| formula | space group | case | functional | remark | result |
|---|---|---|---|---|---|
| orthorhombic BaAl2Se2Te2 | Cccm | uniaxially strained by +1% along [100] | r²SCAN+D4+SOC | - | strain energy 0.668 meV atom⁻¹; uniaxial stress (tension positive) 0.660 GPa |
| tetragonal TiSnO4 | I-4m2 | under biaxial strain of +4.5% in the (001) plane | DFT-r2SCAN | - | volume per atom 13.2 Å^3/atom |
| orthorhombic In3BP4 | Amm2 | - | GFN1-xTB (tight binding) | - | volume per atom 22.7 Å^3/atom |
| tetragonal Li2YLuS4 | I-4m2 | - | PET-MAD-S 1.6+D3(BJ) (machine-learned potential) | - | vt (polycrystal) 3.129 km s⁻¹; Debye temperature from elastic constants 381.8 K |
| NbSiC2 | R3m | - | PET-MAD-S 1.6 (machine-learned potential) | - | volume per atom 12.2 Å^3/atom |
| trigonal B5AlP4As2 | P3m1 | - | DFT-PBEsol | - | bulk modulus 132 GPa |
| tetragonal LaAuGa6 | P4/mmm | (100)-plane biaxial strain: +2%, cell clamped out of plane | DFT-HSE06 | without LO-TO splitting | top zone-centre optical mode 238 cm⁻¹ |
| hexagonal NbWRuC | P-6m2 | - | DFT-PBEsol | - | elastic constant C33 533.5 GPa; elastic constant C44 86.71 GPa; Voigt-Reuss-Hill Poisson ratio ν_VRH 0.314; aggregate compressional wave velocity VP 6.086 km s⁻¹; vt (polycrystal) 3.172 km s⁻¹; Debye temperature from elastic constants 448.1 K |
| trigonal Sr3Se2Te | P-3m1 | - | PET-OMAD-S (machine-learned potential) | without LO-TO splitting | top zone-centre optical mode 175 cm⁻¹ |
| FeB-type HfSi | Pnma | +0.5% biaxial strain in the (100) plane | DFT-PBEsol | - | calculated bandgap 0.00 eV |
| monoclinic Ba5SrSSe3Te2 | Cm | - | DFT-r2SCAN | - | average distance d_avg from Ba to the 6 nearest atoms 3.360 Å; average distance d_avg from Sr to the 6 nearest atoms 3.291 Å |
| trigonal Mg2Pd3Sb | P-3m1 | - | DFT-PBEsol | - | volume per atom 16.3 Å^3/atom |
| Ba2PbS3 | P-3m1 | - | WC | doubtful | hole eff. mass (directional harmonic avg.) 0.472 m₀ |
| tetragonal PtRh4Au4 | I4/mmm | - | BEEF-vdW | - | ΔEf 0.16 eV atom⁻¹ |
| CsSn4Bi3 | P4/mmm | - | DFT-r2SCAN | - | DOS within ~0.2 eV of EF 0.450 states/eV per atom |
| monoclinic ordered Si1.5Ge0.5C3 | Cm | under biaxial strain of -1.5% in the (100) plane | DFT-PBEsol | - | min. optical phonon freq. at Γ (imag. as negative) 159.9 cm⁻¹ |